Computed values

Task: estimate the HISS result for chalcopyrite CdSnAs2 [I-42d] (+3% uniaxial strain along [110]).
Answer: calculated minimum direct energy gap 0.523 eV
Experimentally, unstrained CdSnAs2 (chalcopyrite, I-42d) has a band gap of 0.26 eV.

Task: estimate the LDA result for HgIn2SeTe3 [P1].
Answer: calculated minimum direct energy gap 0.417 eV

Q: What does r²SCAN+D3(BJ) give for 4H-carborundum (-1.5% biaxial strain in the (10-10) plane)?
A: The calculated minimum direct energy gap is 3.773 eV.
Experimentally, unstrained SiC (cubic, F-43m) has a smallest direct gap of 6.0 eV (300 K).

Task: estimate the PBEsol0 result for AuCaBaAs [No. 216] (on the lattice of BaCaAuSb).
Answer: calculated minimum direct energy gap 1.693 eV